First-principles data

Within GGA-PBEsol, polar orthorhombic (Pca21) Hf0.5Zr0.5O2 with V on 6.25% of the cation sites and N on 3.12% of the anion sites (stress-free, one quasi-random Hf15Zr15V2O62N2 cell, single domain, axis 1 the long one and 3 along the polarization as counted from fluorite) (remark: not checked against measurements; functionals disagree widely) is found to have a stress-form piezoelectric constant (e33) of -1.66 C m⁻².
Sc,Ta-codoped polar orthorhombic Hf0.5Zr0.5O2 (Pca2₁) with 3.12% Sc and 3.12% Ta on the cation sites (stress-free, one quasi-random Hf15Zr15ScTaO64 cell, single domain, axis 1 the long one and 3 along the polarization as counted from fluorite) was studied in HSE06 (remark: not checked against measurements), where its stress-form piezoelectric constant (e33) equals -1.36 C m⁻², its stress-form piezoelectric constant (e31) equals -2.05 C m⁻², its stress-form piezoelectric constant (e32) equals -1.60 C m⁻², its stress-form piezoelectric constant (e15) equals -0.34 C m⁻² and its stress-form piezoelectric constant (e24) equals 0.58 C m⁻².
Within GGA-PBEsol, AlN (wurtzite), B content 16.7% and Lu content 16.7% of cation sites (stress-free, one quasi-random Al32B8Lu8N48 cell, single domain) (remark: not checked against measurements) is found to have a stress-form piezoelectric constant (e33) of 1.44 C m⁻², a stress-form piezoelectric constant (e31) of -0.78 C m⁻², a stress-form piezoelectric constant (e15) of -0.26 C m⁻² and an e31,eff of a substrate-clamped thin film of -1.44 C m⁻².
Within r²SCAN+rVV10, gallium-doped Hf0.5Zr0.5O2 in the polar Pca2_1 phase, Ga on 6.25% of cation sites with compensating V_O on 1.56% of O sites ((001) film at +1% biaxial strain, one quasi-random Hf15Zr15Ga2O63 cell, single domain, axis 1 the long one and 3 along the polarization as counted from fluorite) (remark: not checked against measurements) is found to have a stress-form piezoelectric constant (e33) of -1.54 C m⁻², a stress-form piezoelectric constant (e31) of -2.09 C m⁻², a stress-form piezoelectric constant (e32) of -1.65 C m⁻², a stress-form piezoelectric constant (e15) of -0.37 C m⁻² and a stress-form piezoelectric constant (e24) of 0.81 C m⁻².
Within r²SCAN, wurtzite GaN with Mg on 25% of the cation sites and Si on 25% of the cation sites (stress-free, one quasi-random Ga24Mg12Si12N48 cell, single domain) (remark: not checked against measurements) is found to have a stress-form piezoelectric constant (e33) of 1.03 C m⁻², a stress-form piezoelectric constant (e31) of -0.42 C m⁻², a stress-form piezoelectric constant (e15) of -0.25 C m⁻² and an e31,eff of a substrate-clamped thin film of -0.71 C m⁻².
ZnO (wurtzite), Li content 4.17% and In content 4.17% of cation sites (stress-free, one quasi-random Zn44Li2In2O48 cell, single domain) was studied in HSE06 (remark: not checked against measurements), where its stress-form piezoelectric constant (e33) equals 1.23 C m⁻², its stress-form piezoelectric constant (e31) equals -0.58 C m⁻², its stress-form piezoelectric constant (e15) equals -0.44 C m⁻² and its e31,eff of a substrate-clamped thin film equals -1.18 C m⁻².
GaN (wurtzite), Mg content 8.33% and Hf content 8.33% of cation sites ((0001) film at -2% biaxial strain, one quasi-random Ga40Mg4Hf4N48 cell, single domain) was studied in r²SCAN (remark: not checked against measurements), where its stress-form piezoelectric constant (e33) equals 0.81 C m⁻², its stress-form piezoelectric constant (e31) equals -0.62 C m⁻², its stress-form piezoelectric constant (e15) equals -0.39 C m⁻² and its e31,eff of a substrate-clamped thin film equals -0.88 C m⁻².
wurtzite GaN with Sb on 4.17% of the cation sites (stress-free, one quasi-random Ga46Sb2N48 cell, single domain) was studied in HSE06 (remark: not checked against measurements; functionals disagree widely), where its stress-form piezoelectric constant (e33) equals 0.34 C m⁻².